Calculated properties

RuCo3NiAg3 (P1) by r2SCAN meta-GGA → electronic density of states near the Fermi level (within about 0.4 eV) 0.784 states/eV per atom, spin polarisation of the electronic states near the Fermi level -57.96 %, maximum spin magnetic moment on a single atom 2.067 μB